First-principles data

Task: estimate the r2SCAN + SOC result for C2H2BrN3 [Pbca, orthorhombic].
Answer: valence-band spin splitting Δv 0.00 meV, VB spin-splitting coefficient α 0.00 eV Å, CB spin splitting 0.00 meV and spin-splitting parameter α of the conduction band 0.00 eV Å

Q: What does r2SCAN + SOC give for NaCd2AlSe4 [I-42m]?
A: The valence-band spin splitting Δv is 0.00 meV, the VB spin-splitting coefficient α is 0.11 eV Å and the CB spin splitting is 0.00 meV.